DFT results

Calculations on MgVO$_2$(OH)$_2$ (Cc) with r2SCAN+D3 yield a formation enthalpy of -2.18 eV atom⁻¹.
With DFT (PBEsol), we obtain for NaCaCrF$_6$ (P6$_3$22) (remark: the magnetic order is undecided) a net magnetic moment μ of 0.33 μB per atom.
With r2SCAN meta-GGA, we obtain for NiZnSb (F-43m) a calculated density of 8.03 g/cm3, an energy above the lowest-energy combination of other phases of -31 meV/atom, an atomisation energy per atom of 3.13 eV atom⁻¹ and a total density of states (TDOS) at E$_F$ of 0.36 per eV per atom.
Calculations on Li2EuBe2Ge2 (R-3m) with r2SCAN+rVV10 yield a mean atomic volume of 16.5 Å³/atom.
Calculations on cubic spinel calcium ferrite (compare: mixture) with PBE against the same mixture yield an energy above the competing phase assemblage with the Perdew-Burke-Ernzerhof functional of 126 meV/atom.
Calculations on RhPSe (Pca2$_1$) with r2SCAN meta-GGA yield a mean atomic volume of 16.5 Å³/atom.
Calculations on pyrochlore Mn$_2$In$_2$O$_7$ with r2SCAN+U yield a largest atom-resolved magnetic moment of 2.68 μB and a spontaneous magnetization of 0.61 T.
Calculations on molybdenum tribromide (MoBr$_3$) (P6$_3$/mcm) (element: Mo) with PBEsol+U+V yield a mean U_LR of 3.60 eV, an average metal–ligand intersite Hubbard V from linear response of 0.31 eV and a d-projected weight at the valence-band maximum (VBM) within PBEsol+U+V of 30 %.
With DD-r2SCANH with spin-orbit coupling, we obtain for LiTaO$_2$ (P6$_3$/mmc) a difference between the lowest direct and fundamental band gaps (E$_{dir}$ − E$_g$) in DD-r2SCANH of 0.00 eV.
With r2SCAN meta-GGA, we obtain for Sc$_2$CrNbN$_4$ (P6$_3$/mmc) a formation enthalpy of -1.71 eV atom⁻¹.
With DFT (PBE), we obtain for Re$_2$TcC (P$\bar{6}$m2) a formation enthalpy of -0.02 eV atom⁻¹.
Calculations on Sr$_3$SeCl$_4$ (P2$_1$/m) with DFT (PBE) yield a net magnetic moment μ of 0.00 μB per atom.